DFT results

SiH2Cl adsorbed on Si-terminated IrSi(011) (axes b < a < c) precovered with 8.9 Cl per nm², 1.57 nm² cell
functional: rev-vdW-DF2
remark: the layer rearranges into a higher form than its reference, and a lower one may exist
nearest-neighbour Si_ads–Ir_surf distance: 2.31 angstrom
nearest-neighbour H_ads–Ir_surf distance: 1.80 angstrom
nearest-neighbour Cl_ads–Si_surf distance: 2.29 angstrom
maximum Si-H bond length within the adsorbate: 1.65 angstrom
intra-adsorbate Si–Cl bond length: 2.30 angstrom

bilayer of BiTeCl (Te-Bi-Cl from the bottom) in AbC AcB stacking, site order: bottom to top, uppercase = anion
functional: rev-vdW-DF2
remark: not checked against measurements
potential step ΔV (upper minus lower vacuum): -1946.9 mV
rigid-layer shear mode frequency: 12.6 cm^-1
rigid-layer breathing mode frequency: 22.9 cm^-1

InAs (No. 216), [211] tensile deformation with full transverse and shear relaxation
functional: r2SCAN
lateral strain in the [01-1] direction at 1% elongation: -0.3 %
lateral strain in the [01-1] direction at 2.5% elongation: -0.9 %
lateral strain in the [01-1] direction at 5% elongation: -1.6 %
lateral strain in the [01-1] direction at 7.5% elongation: -2.2 %
lateral strain in the [01-1] direction at 10% elongation: -2.7 %
lateral strain in the [01-1] direction at 12.5% elongation: -3.1 %

clean Si-Co-Si trilayer-terminated CoSi2(111), Cl atom (bonded to Mo, and to Si and Co of the surface) of intact adsorbed MoOCl4, adsorbed at an areal density of 0.91/nm²
functional: r²SCAN ΔSCF on r²SCAN+rVV10 geometries
remark: not checked against measurements; partly dissociated, with a bond stretched by over 18%; at best metastable, as a reacted form is lower
ΔBE(Cl 2p3/2) vs. Cl bonded to Mo in MoOCl4(g) (adsorbate-free surface work function Φ added): -1.94 eV
Cl 2p3/2 BE shift, initial-state part (adsorbate-free surface WF added, reference: Cl bonded to Mo in gas-phase MoOCl4): 0.56 eV
electronic relaxation part of the work-function-corrected chlorine 2p3/2 XPS shift vs. Cl attached to Mo in MoOCl4 vapour (Φ of the adsorbate-free surface added): -2.50 eV

wurtzite GaN (No. 186), complex of Ge substituting for Ga and a F interstitial, charge 0, Cs symmetry, local vibrational mode: the 5th highest of 8 found about its light atoms, mostly of atoms other than the defect's F, in a phonon gap
functional: r2SCAN
remark: further local modes may be missing
fraction of the mode's kinetic energy on one N atom 2.30 Å from the defect F atom: 0.03

amorphous Ga2O3, O atom (bonded to 3 Ga; 3.77 Å from the defect) at interstitial H (charge -1; as a hydroxyl; nearest metals Ga at 2.4 Å, Ga at 2.4 Å, Ga at 2.5 Å, Ga at 3.0 Å and Ga at 3.2 Å)
functional: LAK on r²SCAN geometries
remark: such values missed their lab check; a learned potential made the glass; metals trap two of the electrons
¹⁷O quadrupole coupling constant (C_Q): 3.96 MHz

a-In–Ga–Zn–O with cation ratio In:Ga:Zn = 2:3:1, 13 non-hydroxyl O atoms (those within 4 Å of the defect) at interstitial H (charge +1; as a hydroxyl; nearest metals Ga at 2.6 Å, Ga at 2.6 Å, In at 2.7 Å, Zn at 2.8 Å and Ga at 2.8 Å)
functional: r2SCAN
remark: not checked against measurements; a learned potential made the glass; includes a lasting rearrangement of the glass; without the cell's charged background, about 0.2 eV higher per unit of positive charge
initial-state ⟨EB(defect) − EB(no defect)⟩ for the O 1s level of the same atoms: 0.06 eV

a-In–Ga–Zn–O with cation ratio In:Ga:Zn = 2:1:3, O atom (bonded to 2 In and 2 Zn; 3.32 Å from the defect) at an O vacancy (charge +2; the missing O was bonded to 2 In and 1 Zn; nearest metals Zn at 2.1 Å, In at 2.4 Å, In at 2.8 Å, Zn at 3.1 Å and Zn at 3.1 Å)
functional: HSE06 on r²SCAN geometries
remark: such values missed their lab check; a learned potential made the glass; includes a lasting rearrangement of the glass
¹⁷O quadrupole coupling constant (C_Q): 2.33 MHz

third TS in the oxidation of the Ga-N linkage of GaCl2(H2O)-NH2 (cluster model of GaN) by Br2 in water, 3 further explicit waters, etchant at 1 mol/L, multistep oxidation; at this point: Ga-Br forms
functional: B3LYP-D4/C-PCM
Ga–N distance to the leaving group: 2.119 angstrom
magnitude of the imaginary frequency ν‡: 51 cm^-1
bond-forming Ga–Br distance: 3.114 angstrom
angle between the incoming and leaving groups at the reaction center: 74 °

amorphous In-Ga-Zn oxide (In:Ga:Zn = 1:1:4), O atom (bonded to 1 In and 2 Ga; 3.86 Å from the defect) at interstitial H (charge +1; as a hydroxyl; nearest metals Zn at 2.3 Å, Ga at 2.4 Å, Zn at 2.5 Å, Ga at 2.6 Å and Zn at 3.1 Å)
functional: LAK on r²SCAN geometries
remark: such values missed their lab check; a learned potential made the glass; includes a lasting rearrangement of the glass
¹⁷O quadrupole coupling constant (C_Q): 4.31 MHz

Si dangling bond back-bonded to three O atoms near the interface of SiO2 on Si0.5Ge0.5(001) strained to Si, 3.6 Å into the amorphous SiO2 from interface 2, total charge 0, reaction: Si• + HF → Si-F + H
functional: HISS
remark: one path at one site in one model; not checked against measurements
reaction energy from isolated reactants to isolated products: -1.14 eV

near-interface Si dangling bond with two Si and one O back-bonds at SiO2 on Si-strained Si0.75Ge0.25(001), 0.7 Å into the Si0.75Ge0.25 from interface 2, total charge 0, reaction: Si• + HF → Si-F + H
functional: HISS
remark: one path at one site in one model; not checked against measurements
reaction energy from isolated reactants to isolated products: 0.21 eV